When a neutral Ca vacancy defect in tetragonal Ca₂Sc₂Sb₂P (I4/mmm) (simulation box of 35 atoms) is calculated with LDA, the density of states within about 0.4 eV of the Fermi level is 0.523 states/eV per atom.
We ran r2SCAN on the tetragonal Ta₂Mo₃ (101) surface (P4/mmm) (12.5 Å thick film) and found that its mean distance to the nearest neighbour is 2.678 Å, its distance between the film's outermost nuclei is 11.64 Å and its shortest distance between two atoms is 2.477 Å.
We ran HSE06 on monoclinic Re₃Cl₈F (C2/m) (pair arrangement: intermediate) (remark: doubtful: it includes the strain energy of another functional's geometry) and found that its interaction energy of the pair (negative for attraction) is 0.377 eV.
When a neutral Te vacancy (site 2 of 6) in HgZnTe2 (P1) (24-atom cell, from the pure elements) is calculated with MACE-MPA-0 (machine-learned potential), the formation energy is 1.26 eV.
When a neutral Zr vacancy in Zr2PtPdAl2 (P-6m2) (36-atom cell, from the pure elements) is calculated with LDA (remark: doubtful: it includes the strain energy of another functional's geometry), the formation energy is 2.30 eV.
When the tetragonal ErTiSi (100) surface (P4/nmm) (4.0 Å thick film) is calculated with r2SCAN, the density of states within about 0.2 eV of the Fermi level is 1.850 states/eV per atom, the spin polarisation near the Fermi level is -69.92 % and the largest spin moment on one atom is 2.883 μB.
When Ag4In5 (C2/m) is calculated with HSE06 (remark: doubtful: it includes the strain energy of another functional's geometry), the formation energy is 0.01 eV/atom.
When neutral antisite Ge on the Te sublattice (next to 3 Ag and 3 Sb) in rhombohedral Ag₄GeSb₃Te₈ (R3̄m) (32-atom supercell, referenced to the pure elements) is calculated with PBEsol, the formation energy is 0.86 eV.
When a film with its surfaces parallel to the (110) planes of Cu₄Al (slab thickness ca. 12 Å, Miller indices {210} in the underlying cubic lattice, Ir substitution at the outermost Cu positions) is calculated with PBEsol, the density of states within about 0.2 eV of the Fermi level is 0.478 states/eV per atom.
When the monoclinic TiPt₂Zn₂ (001) surface (C2/m) (8.8 Å thick film) is calculated with LDA (remark: doubtful: it includes the strain energy of another functional's geometry), the surface energy is 2.04 J/m2.
When monoclinic GaAl₃As₂Sb₂ (Cm) is calculated with WC, the hole mass (harmonic mean over directions) is 0.150 m_e.
We ran r2SCAN on tetragonal YCo₂Si₂ (I4/mmm) and found that its density of states within about 0.4 eV of the Fermi level is 0.516 states/eV per atom.
When triclinic BaAl₄SeS₆ (P1) (distant dopant pair) is calculated with r2SCAN-L (remark: doubtful: it includes the strain energy of another functional's geometry), the interaction energy of the pair (negative for attraction) is -0.019 eV.
We ran r2SCAN-L on orthorhombic SrPb₃Ti₂O₈ (Amm2) (remark: doubtful) and found that its electron effective mass is 0.71 m_e.
We ran WC on the monoclinic Sn₅Te₆ (110) surface (C2/m) (18.6 Å thick film) (remark: doubtful: it includes the strain energy of another functional's geometry) and found that its surface energy is 0.31 J/m2.
We ran TM on monoclinic SrRhBi (P2₁/m) (remark: doubtful: it includes the strain energy of another functional's geometry) and found that its formation energy is -0.46 eV/atom.
Experiment gives BiMnO3 (monoclinic perovskite, C2) an ordered moment of 3.2 μB (for Mn, 20 K, neutron powder diffraction). When orthorhombic bismuth manganite is calculated with r2SCAN, the density of states within about 0.4 eV of the Fermi level is 0.136 states/eV per atom, the spin polarisation near the Fermi level is 100 % and the largest spin moment on one atom is 3.594 μB.
We ran DD-PBE0 on Cu substituting for Mo in 2H-MoS2 (P63/mmc) (25% Cu) (remark: doubtful) and found that its net spin moment of the cell is 0.276 μB and its largest spin moment on one atom is 0.071 μB.
We ran PBEsol+DMFT on the (10-10) surface of Nb2CrFe3 (P63/mmc) (4.2 Å film) and found that its largest lasting moment of a d shell in the paramagnet is 1.143 μB, its largest instantaneous moment of a d shell is 2.133 μB and its mass enhancement of the quasiparticles is 1.921.
When S at the O position (site 2 of 2) in triclinic LiC₂HO₂ (P1̄) (site fraction 1/16) is calculated with r2SCAN+D3(BJ) (remark: doubtful: the cell isn't fully relaxed), the substitution energy is 3.02 eV.
We ran PBEsol on the orthorhombic ZrAg₄ (001) surface (Immm) (7.3 Å thick film) and found that its density of states within about 0.2 eV of the Fermi level is 0.468 states/eV per atom.
When the (10-10) surface of Zr2V3Pt (P63/mmc) (13.2 Å film) is calculated with r2SCAN, the mean distance to the nearest neighbour is 2.612 Å, the distance between the film's outermost nuclei is 11.64 Å and the shortest distance between two atoms is 2.358 Å.
We ran HSE06 on rhombohedral YBi₃C₆N₁₂ (R3) and found that its volume is 17.5 Å³/atom.
We ran PBEsol on trigonal SrCa₃Zn₈ (P3m1) and found that its density of states within about 0.4 eV of the Fermi level is 0.474 states/eV per atom.